With PBE, we obtain for the (001) facet of Mo5W2 (#12) (10.5 Å thin film) a mean NN distance of 2.632 Å, a vertical distance between the film's topmost and bottommost nuclei of 9.301 Å and a shortest nearest-neighbor distance of 2.576 Å.
Calculations on the (11-20) facet of GaIn4P3Sb2 (#160) (6.4 Å thin film) with PBE yield an electron affinity χ of 4.40 eV.